DFT results

Q: What does rev-vdW-DF2 give for conversion of the ring species cyclo[C(O)CCH₂CHCCCH₂CH₂]* to cyclo[CCCH₂CH₂CCCH₂CH]* with release of O* onto Ir(100)?
A: The d(O–C) at the transition state for the bond being cleaved is 2.07 angstrom, the imaginary frequency of the transition state (magnitude, rigid slab) is 229 1/cm, the Bader charge on the adsorbate in the transition state (net) is -1.21 e and the ΔZPE‡ (forward) is -0.07 eV.

Q: What does rev-vdW-DF2 give for cyclo[CH(O)CH₂CH₂CHCHCH₂CH₂CH]* → cod* + O* on Pt(111) (cod: 1,5-cyclooctadiene)?
A: The d(O–C) at the transition state for the bond being cleaved is 2.06 angstrom, the imaginary frequency of the transition state (magnitude, rigid slab) is 413 1/cm, the Bader charge on the adsorbate in the transition state (net) is -0.36 e and the ΔZPE‡ (forward) is 0.00 eV.

Task: estimate the rev-vdW-DF2 result for the cleavage of CFCCHC(CF₂)O* into CF₂CCHCCF* and O* on the Al/Cu-terminated (101) surface of θ-phase CuAl₂.
Answer: d(O–C) at the transition state for the bond being cleaved 1.71 angstrom, imaginary frequency of the transition state (magnitude, rigid slab) 481 1/cm, Bader charge on the adsorbate in the transition state (net) -3.97 e and ΔZPE‡ (forward) -0.10 eV

Task: estimate the rev-vdW-DF2 result for the elementary step HCOOH* → CHOH* + O* over Mo(321) in the presence of 1.2 adsorbed PhEt molecules per nm² (1.67 nm² cell, PhEt: ethylbenzene).
Answer: d(O–C) at the transition state for the bond being cleaved 1.78 angstrom, imaginary frequency of the transition state (magnitude, rigid slab) 294 1/cm, Bader charge on the adsorbate in the transition state (net) -0.97 e and ΔZPE‡ (forward) -0.04 eV